Calculated properties

We ran r²SCAN on a neutral Ir-on-Sc antisite in C15 ScIr2 [Fd-3m] (24-atom cell) and found that its density of states N(E) averaged over approximately EF ± 0.4 eV is 0.861 states/eV per atom.
When a neutral Ga vacancy (V_{Ga}) in GaNi4Zr [F-43m, cubic] (24-atom supercell) is calculated with PBEsol, the density of states N(E) averaged over approximately EF ± 0.4 eV is 0.822 states/eV per atom.
When C substituting for N (C_{N}) (next to 2 Hf and 4 Sc) in Hf3Sc5N8 [R-3m, rhombohedral] (site fraction 1/16) is calculated with HSE06, the density of states N(E) averaged over approximately EF ± 0.4 eV is 0.150 states/eV per atom.
We ran LDA on a neutral La vacancy (V_{La}) (12-fold site) in Sn3Ag2La2 [P21/m, monoclinic] (28-atom supercell) and found that its density of states N(E) averaged over approximately EF ± 0.4 eV is 0.375 states/eV per atom.
We ran PBEsol on NbAlCo2 [I-4m2] and found that its density of states N(E) averaged over approximately EF ± 0.4 eV is 0.770 states/eV per atom and its alloy formation enthalpy from the I4/mmm parent compounds NbAl3 and NbCo3 is -16.42 meV/atom.
When a neutral In vacancy (V_{In}) in InIr2Sc [Fm-3m, cubic] (32-atom supercell) is calculated with vdW-DF3-opt2 (remark: doubtful: the average over energy may be far from the value at the Fermi level itself, and can even change the other way), the density of states N(E) averaged over approximately EF ± 0.4 eV is 0.317 states/eV per atom.
When a neutral Ga vacancy (V_{Ga}) (next to 8 Ga, 2 Hf and 2 Sc) in Ga6HfSc [P4/mmm, tetragonal] (32-atom supercell) is calculated with PBEsol (remark: doubtful), the density of states N(E) averaged over approximately EF ± 0.4 eV is 0.326 states/eV per atom.
When ZrP [R3m] is calculated with HSE06, the density of states N(E) averaged over approximately EF ± 0.4 eV is 0.197 states/eV per atom.
We ran LDA on Pd substituting for Ni (Pd_{Ni}) (next to 2 Co, 3 Ni and 6 Si) in Ni3Co3Si4 [Pmm2, orthorhombic] (site fraction 1/12) and found that its density of states N(E) averaged over approximately EF ± 0.4 eV is 0.777 states/eV per atom, its spin polarisation near the Fermi level is -11.93 %, its total spin magnetic moment of the cell is 3.381 μ_B and its highest spin magnetic moment among all atomic sites is 0.456 μ_B.
We ran rVV10 on Nb2PdSe5S [Cm, monoclinic] and found that its density of states N(E) averaged over approximately EF ± 0.4 eV is 0.219 states/eV per atom and its alloy formation enthalpy from the C2/m parent compounds PdNb2S6 and PdNb2Se6 is -1.170 meV/atom.
We ran BEEF-vdW on neutral antisite Ni on the Al sublattice (Ni_{Al}) (next to 4 Al, 4 Nb and 4 Ni) in Al4Ni2MoNb [P-4m2, tetragonal] (32-atom supercell) and found that its density of states N(E) averaged over approximately EF ± 0.4 eV is 0.821 states/eV per atom.
We ran r2SCAN+SOC on Bi2Rh7NiMg10 [Imm2, orthorhombic] (middle pair) and found that its density of states N(E) averaged over approximately EF ± 0.4 eV is 0.455 states/eV per atom.
As measured, ZrFe2 (Fd-3m) has an ordered moment of 1.56 μB (MgCu2 type, for Fe). When C15 ZrFe2 [Fd-3m] is calculated with SCAN, the density of states N(E) averaged over approximately EF ± 0.4 eV is 0.632 states/eV per atom, the spin polarisation near the Fermi level is -10.60 % and the highest spin magnetic moment among all atomic sites is 2.366 μ_B.
We ran r²SCAN on Ag2Au10Ca [P-1, triclinic] (remark: doubtful) and found that its density of states N(E) averaged over approximately EF ± 0.4 eV is 0.234 states/eV per atom.
When neutral antisite Cu on the Ga sublattice (Cu_{Ga}) in Ga2Cu7Ca3 [C2/m, monoclinic] (36-atom supercell) is calculated with HSEsol, the density of states N(E) averaged over approximately EF ± 0.4 eV is 0.377 states/eV per atom.
We ran MVS on a neutral Zr vacancy (V_{Zr}) (next to 3 C and 3 N) in Zr8C4N3O [R-3m, rhombohedral] (32-atom supercell) and found that its density of states N(E) averaged over approximately EF ± 0.4 eV is 0.220 states/eV per atom.
We ran SOGGA on Ge substituting for Al (Ge_{Al}) (8-fold site) in Al3Ni4Hf [R-3m, rhombohedral] (site fraction 1/12) and found that its density of states N(E) averaged over approximately EF ± 0.4 eV is 0.548 states/eV per atom.
We ran vdW-DF-cx on Li substituting for Au (Li_{Au}) (12-fold site) in Cu2AgAu4 [Pbam, orthorhombic] (site fraction 1/16) and found that its density of states N(E) averaged over approximately EF ± 0.4 eV is 0.288 states/eV per atom.
We ran PBEsol on C substituting for N (C_{N}) in Sn2La6NO [Fm-3m, cubic] (site fraction 1/4) and found that its density of states N(E) averaged over approximately EF ± 0.4 eV is 0.709 states/eV per atom.
When a neutral Au vacancy (V_{Au}) (site 1 of 5) in Au9Ti [C2/m, monoclinic] (30-atom supercell) is calculated with HSE06, the density of states N(E) averaged over approximately EF ± 0.4 eV is 0.354 states/eV per atom.
We ran HSE06 on Mg2SrBaSi2 [P4mm, tetragonal] and found that its density of states N(E) averaged over approximately EF ± 0.4 eV is 0.066 states/eV per atom.
We ran HISS on Re substituting for V in CV2 [P-3m1] (1 in 18) and found that its density of states N(E) averaged over approximately EF ± 0.4 eV is 0.336 states/eV per atom.
When Hf substituting for W (Hf_{W}) in WAs2 (tungsten diarsenide) [C2/m, monoclinic] (site fraction 1/12) is calculated with PBEsol, the density of states N(E) averaged over approximately EF ± 0.4 eV is 0.404 states/eV per atom.
We ran PBEsol on In2Cu2PdPtZr2 [P-4m2, tetragonal] and found that its density of states N(E) averaged over approximately EF ± 0.4 eV is 0.412 states/eV per atom.
We ran HSE06 on Ga3Co2 [P-3m1, trigonal] and found that its density of states N(E) averaged over approximately EF ± 0.4 eV is 0.557 states/eV per atom, its G_VRH is 68.97 GPa, its Hill-averaged Young's modulus is 180.7 GPa, its c11 is 259.2 GPa, its c12 is 116.6 GPa and its c13 is 86.49 GPa.
When a neutral Mg vacancy (V_{Mg}) (next to 8 Mg, 5 Pt and 2 Zr) in Pt2ZrMg3 [Pmc21, orthorhombic] (24-atom supercell) is calculated with LDA, the density of states N(E) averaged over approximately EF ± 0.4 eV is 0.546 states/eV per atom.
We ran PBEsol on a neutral Ir vacancy in Ca2IrSi [R3m] (28-atom cell) and found that its density of states N(E) averaged over approximately EF ± 0.4 eV is 0.742 states/eV per atom.
When Co12WTa2 [I4/m, tetragonal] is calculated with MS0, the density of states N(E) averaged over approximately EF ± 0.4 eV is 0.697 states/eV per atom, the spin polarisation near the Fermi level is -47.40 % and the highest spin magnetic moment among all atomic sites is 1.501 μ_B.
We ran r²SCAN on Ru substituting for Fe (Ru_{Fe}) (site 2 of 2) in BiFe2CaO6 [R3, rhombohedral] (site fraction 1/8) and found that its density of states N(E) averaged over approximately EF ± 0.4 eV is 0.182 states/eV per atom, its spin polarisation near the Fermi level is 3.48 % and its highest spin magnetic moment among all atomic sites is 3.854 μ_B.
We ran SCAN on a neutral H interstitial in Sr2SnSb2 [P4/mbm] (30-atom cell) and found that its density of states N(E) averaged over approximately EF ± 0.4 eV is 0.456 states/eV per atom.
When a neutral Zr vacancy (13-fold site) in Zr3Te2 [I4/mmm] (25-atom cell) is calculated with LDA, the density of states N(E) averaged over approximately EF ± 0.4 eV is 0.820 states/eV per atom.
We ran WC on α-tungsten diphosphide and found that its density of states N(E) averaged over approximately EF ± 0.4 eV is 0.317 states/eV per atom.